{"formula": "cubic Y2O3", "sg": "Ia-3", "case": "Zr on Y's site, on the Y site with 6 O neighbours at a mean 2.28 Å, net spin 1 μB at charge 0 and 0 μB at charge -1, in a metastable form at charge -1", "xc": "DD-r2SCAN", "remark": "the host itself traps this carrier about as well", "acceptor ionization energy (0/-1) [eV]": 6.28, "(0/-1) level's depth below the conduction band minimum [eV]": 0.53}
{"formula": "In-Zn-O in the amorphous phase (In:Zn at. ratio 1:3)", "case": "O atom (bonded to 2 In and 1 Zn; 3.86 Å from the defect) at an O vacancy (charge +2; the missing O was bonded to 1 In and 3 Zn; nearest metals Zn at 2.3 Å, Zn at 2.3 Å, Zn at 2.5 Å, In at 2.5 Å and Zn at 3.1 Å)", "xc": "r²SCAN", "remark": "such values missed their lab check; a learned potential made the glass; includes a lasting rearrangement of the glass", "¹⁷O NMR quadrupolar coupling parameter C_Q [MHz]": 5.52, "asymmetry ηQ of the quadrupole coupling tensor": 0.58}
{"formula": "monoclinic HfO2(001) ALD starting surface with 7.6 bridging hydroxyls (OH) per nm²", "case": "reaction O-Hf(NMe2)3* + H2O → O-Hf(NMe2)2(OH)* + HNMe2 (co-reactant's ligand exchange; following O-H* + Hf(NMe2)4 → O-Hf(NMe2)3* + HNMe2; the grafted Hf is bonded to two O and one OH of the surface), in-plane supercell area 1.06 nm²", "xc": "RPBE//r2SCAN+rVV10", "remark": "r2SCAN+rVV10 missed its lab check on barriers; the path ends above the lowest product, and the step's own rise may be far lower", "overall activation energy, largest rise from any state to a later one, with desorption included [eV]": 0.28}
{"formula": "oxygen vacancy near the a-ZrO2/a-Al2O3 interface", "case": "in a-ZrO2 0.6 Å from interface 1, at a site bound to 3 Zr, Fermi energy at the a-ZrO2 valence-band edge, against the isolated O2 molecule", "xc": "HISS", "remark": "one site in one model; not checked against measurements", "E^f (q = 0) [eV]": 6.09}
{"formula": "amorphous Ga-Zn oxide (Ga:Zn = 1:2)", "case": "Zn atom (bonded to 3 O and 1 H; to 4 O without the defect; 1.69 Å from the defect) at an O vacancy with one H 3.9 Å away (charge -1; as H on metal; the missing O was bonded to 4 Zn; the metals nearest to the vacant site are Zn at 1.6 Å, Zn at 1.8 Å, Zn at 1.9 Å, Zn at 2.1 Å and Zn at 2.9 Å)", "xc": "LAK on r2SCAN geometries", "remark": "such values missed their lab check; a learned potential made the glass; it may ionize in a larger cell; metals trap two of the electrons, and in HSE06 such forms are almost never as stable as charge +1", "⁶⁷Zn quadrupole coupling constant (C_Q) [MHz]": 20.0}
{"formula": "the reaction NiCp(NO)* → Ni(cyclo[CCHCHCHCH])(NO)* + H* on Al/Ni-terminated NiAl(110) precovered with 6.4 CH3 per nm²", "case": "0.94 nm² cell", "xc": "harmonic transition-state theory on RPBE//rev-vdW-DF2", "remark": "the layer rearranges into a higher form than its reference, and a lower one may exist; may be too fast, as any rise to the separated fragments isn't counted; the reactant is unbound in this method, so this means little", "log₁₀ of the forward rate constant kf (s⁻¹) at 200 °C": -14.6, "log₁₀ of the forward rate constant kf (s⁻¹) at 300 °C": -9.8, "log₁₀ of the forward rate constant kf (s⁻¹) at 400 °C": -6.4}
{"formula": "Nb4N3", "sg": "I4/mmm, no. 139", "case": "vacancy-assisted Os migration, occupying the Nb lattice site, associated with a missing Nb atom", "xc": "PBEsol on r2SCAN geometries", "remark": "not checked against measurements", "Eb(solute–vacancy), with Eb > 0 for attraction [eV]": 0.23}
{"formula": "m-ZrO2", "case": "Ir-on-Zr substitution, total magnetic moment 2 μB for q = +1 and 1 μB for q = 0", "xc": "r²SCAN", "remark": "the spin is unsure; from an extrapolated curve; such barriers missed their lab check, and real ones can be far lower", "classical electron capture barrier at charge +1 from the configuration coordinate diagram [eV]": 1.67}